Computed values

Task: estimate the HISS result for a neutral vacancy on the molybdenum sublattice in AlMo2 in P-3m1 (27 atoms per supercell).
Answer: density of states within about 0.4 eV of the Fermi energy 0.377 states/eV per atom

Task: estimate the DFT (PBEsol) result for a neutral Ta-on-Hf antisite in HfTa2C2 in Immm (35-atom cell).
Answer: density of states within about 0.4 eV of the Fermi energy 0.328 states/eV per atom

Q: What does GFN1-xTB (tight binding) give for a niobium atom occupying a molybdenum lattice site (next to 2 S, 3 Se and 1 Te) in Mo4S2Se5Te in Pm (on 1 of 16 sublattice sites) (remark: doubtful: it relaxed to a cell whose proportions differ from the given one's by over 8%)?
A: The computed largest eigenvalue gap in the neighborhood of the Fermi level is 0.778 eV and the computed electronic gap between occupied and empty levels is 0.000 eV.

Task: estimate the r2SCAN+SOC result for Sc substituting for Ti in TiPtCu4 in F-43m (1 in 4).
Answer: density of states within about 0.4 eV of the Fermi energy 0.481 states/eV per atom

Task: estimate the DFT (PBEsol) result for Si3V5 in I4/mcm.
Answer: density of states within about 0.4 eV of the Fermi energy 0.762 states/eV per atom

Task: estimate the DFT (PBEsol) result for a neutral vacancy on the indium sublattice (site 1 of 2) in GaInN3Sc in C2 (36 atoms per supercell) (remark: doubtful: the moment doesn't fit the electron count, so bands are partly filled on this k-mesh).
Answer: total spin moment per cell 0.828 Bohr magnetons and largest on-site spin moment 0.090 Bohr magnetons

Q: What does PBEsol+D3(BJ) give for Ga2O4SSb2Se in I4mm?
A: The atomic volume is 15.7 A^3/atom.

Q: What does rev-vdW-DF2 give for the (100) surface of arsenopyrite-type P2Rh in P21/c (10.6 Å slab) (remark: doubtful: it includes the strain energy of another functional's geometry)?
A: The surface formation energy is 1.38 J m⁻².

Q: What does DFT (LDA) give for a mercury atom occupying an indium lattice site in InSSbSn in R3m (on 1 of 8 sublattice sites) (remark: doubtful: it includes the strain energy of another functional's geometry)?
A: The ΔE_sub is 0.74 eV.

Q: What does hybrid DFT (HSE06) give for neutral antisite ruthenium on the aluminum sublattice (10-fold site) in Al4PtRu in R-3m (24-atom simulation cell, with respect to the elemental phases) (remark: doubtful: it includes the strain energy of another functional's geometry)?
A: The defect formation energy is 1.83 eV.

Q: What does r2SCAN+SOC give for the (11-20) surface of C2GaTa4Zn in P-6m2 (7.7 Å slab)?
A: The density of states within about 0.2 eV of the Fermi energy is 0.452 states/eV per atom.

Task: estimate the optB88-vdW result for O3SiZn in Pnc2.
Answer: computed bandgap energy 3.04 eV